First-principles data

Calculations on a 4-atom Zn cluster on TiN(111) terminated by a complete NH layer at the positions of the next N layer (lowest form found, unreacted with the surface) with r²SCAN+rVV10 (remark: this method missed its lab check; includes a change of depth between the clusters; an idealized termination) yield an E<sub>detach</sub> (one atom to an isolated adatom) of 0.95 eV and a binding energy relative to separate adsorbed clusters of 2 and 2 atoms (positive if bound) of 1.29 eV.
Calculations on Sn diffusion along the coincidence interface of Cu(111) with N-terminated TiN(111) (matched at 4:3 surface cells, rotated by 30°, TiN strained by -2.4% and -2.4%) with RPBE (remark: the same calculation in r2SCAN missed its lab check; an idealized interface) yield an E(substitutional Sn) − E(most stable Sn state there) of 0.14 eV and an excess energy of the Sn_Cu–V_Cu defect complex over the most favorable Sn state there of 0.00 eV.
Calculations on F on O's site in amorphous Ga-Zn oxide (Ga:Zn = 1:1) (mean over sites) with r2SCAN (remark: a learned potential made the glass; not checked against measurements) yield an energy of reaction of ½F<sub>2</sub> with the oxygen vacancy of charge 0 to give a filled site of charge +1 (Fermi level at the bottom of the conduction band, negative if energetically favourable) of -4.27 eV and an energy of reaction of ½F<sub>2</sub> with the oxygen vacancy of charge +2 to give a filled site of charge +1 (Fermi level at the bottom of the conduction band, negative if energetically favourable) of -5.00 eV.
With HSE06 (relaxed in HSE06), we obtain for hydrogen interstitial (H_i) in a-In-Ga-Zn-O with In:Ga:Zn = 2:1:3 (162-atom sample no. 1) (remark: a learned potential made the glass; the activation energy is too high, to judge by measurements) a macroscopic migration barrier, highest saddle on the easiest long-range path minus deepest-site energy, q = +1 of 1.35 eV.
With r2SCAN, we obtain for a pair made of a vacancy on the Ga sublattice and Hf at the In position in monoclinic IGZO in No. 10 (with its cations ordered, on the In site with 6 O neighbours at a mean 2.19 Å, net spin 2 μB at charge 0 and 1 μB at charge -1) (remark: one charge is never the lowest (negative U); such barriers missed their lab check, and real ones can be far lower) a nonradiative electron capture barrier in the Marcus approximation, charge state 0 before capture of 0.58 eV, a classical hole trapping barrier from configuration-coordinate potential energy curves, defect charge -1 before capture of 0.00 eV and a Marcus barrier for hole capture in charge state -1 of 0.00 eV.
With ωB97X-D3(BJ), we obtain for gaseous NbCl5(NCMe) (name: (acetonitrile)pentachloroniobium) a charge on the Nb atom from Hirshfeld population analysis (HPA) of 0.72 e, a lowest Hirshfeld partial charge on any Cl atom of -0.20 e, a highest net charge on an individual chlorine atom from Hirshfeld population analysis of -0.13 e and a stockholder charge on the acetonitrile ligand of 0.22 e.
Calculations on a Pca2_1 HfO<sub>2</sub> (100) slab in vacuum (6 cation layers) (polar axis c, 1×2 cell, bare, doped with 1 Al for Hf and 1 F for O per 51 Å² cell, dopants in the middle layers) with LDA on r²SCAN+rVV10 geometries (remark: not checked against measurements; the doped film is only metastable; includes a rearrangement of a face) yield a doping energy per Al atom with corundum Al2O3 and HF as reservoirs, forming monoclinic HfO<sub>2</sub> and H<sub>2</sub>O of -0.158 eV per Al and a magnitude of the dopant-induced change in the vacuum potential step across the slab of 0.15 eV.
With LAK on r²SCAN geometries, we obtain for a Ga atom (bonded to 5 O; to 4 O without the defect; 2.79 Å from the defect) at an O vacancy holding one H (charge +1; as H on metal; the missing O was bonded to 3 Ga; nearest metals Ga at 1.6 Å, Ga at 2.8 Å, Ga at 3.0 Å, Ga at 3.1 Å and Ga at 3.3 Å) in amorphous Ga2O3 (remark: such values missed their lab check; a learned potential made the glass) a C_Q (e²qQ/h) of ⁷¹Ga of 22.3 MHz.